First-principles data

According to SOGGA, V4Mo3Ru2 (P-3m1) (at 2 GPa) has an electronic DOS in a window of about ±0.2 eV centered on the Fermi energy of 0.688 states/eV per atom.

According to DFT-LDA, LuV2 (P6/mmm) has an electronic DOS in a window of about ±0.2 eV centered on the Fermi energy of 1.268 states/eV per atom and an average v_F of 2.226 10⁵ m/s.

At the vdW-DF3-opt1 level, Ru2CuAl3 (P4/mmm) shows an electronic DOS in a window of about ±0.2 eV centered on the Fermi energy of 0.337 states/eV per atom.

According to DFT (PBEsol), ordered Mo1.5W1.5Si (R32) (+1% biaxial strain in the (0001) plane) has an electronic DOS in a window of about ±0.2 eV centered on the Fermi energy of 0.460 states/eV per atom, a ΔE vs. the undeformed cell of 4.105 meV per atom and a mean biaxial stress (tension positive) of 4.493 GPa.

According to DFT (PBEsol), ScCoTiSi2 (C2/m) has an electronic DOS in a window of about ±0.2 eV centered on the Fermi energy of 0.602 states/eV per atom.

According to DFT (r2SCAN), Y2Pt3PdCd2 (P3m1) has an electronic DOS in a window of about ±0.2 eV centered on the Fermi energy of 0.376 states/eV per atom, a Hill-averaged shear modulus G_H of 39.44 GPa, a polycrystalline Young's modulus (Hill) of 106.9 GPa, an elastic tensor component C11 of 182.8 GPa, an elastic tensor component C12 of 106.7 GPa and an elastic tensor component C13 of 87.95 GPa.

At the DFT-LDA level, GeTe2 (P63mc) shows an electronic DOS in a window of about ±0.2 eV centered on the Fermi energy of 0.619 states/eV per atom.

According to DFT (r2SCAN), Mn3Si (Fm-3m) (remark: doubtful: the run may have ended in a false, metastable or unconverged electronic or spin state) has an electronic DOS in a window of about ±0.2 eV centered on the Fermi energy of 0.438 states/eV per atom, an average v_F of 2.918 10⁵ m/s, a DOS spin polarization near E_F of -90.77 % and a largest on-site spin moment of 1.652 μ_B. Measurements on it find an ordered moment of 0.19 μB (D0_3, for Mn, 4.2 K, B/D sites).